Crystal, Space group, Case, Functional, Remark, Result
CoCNO2H5Cl2, C2/c, "neutral Co vacancy, 48-atom cell", HSE06, doubtful, theoretical largest eigenvalue gap in the neighborhood of the Fermi level 2.017 eV
K2ZnGe2O6, "C2221, orthorhombic", "Zn-site Al, 1 in 4", HSE06, -, theoretical largest eigenvalue gap in the neighborhood of the Fermi level 4.542 eV; theoretical gap between the highest occupied and lowest unoccupied levels 0.000 eV
CaLa2Zn, "P4/mmm, tetragonal", "neutral La-site vacancy, 32-atom cell, from the pure elements", rev-vdW-DF2, doubtful: it includes the strain energy of another functional's geometry, E_form 1.63 eV
Co5Ni, "P-62m, hexagonal", "(10-10) surface plane, 11.1 Å film", HSE06, doubtful: it includes the strain energy of another functional's geometry, E_surf 1.04 J m⁻²